Simulation summary

InGaZnO4 (amorphous, low density, 4.75 g/cm³), O atom (bonded to 2 In and 1 Ga at 1.84 to 2.13 Å), defect-free, melt-quenched sample 4 by r2SCAN (remark: such values missed their lab check; a learned potential made the glass) → NQCC C_Q for ¹⁷O 4.50 MHz, η (EFG) 0.45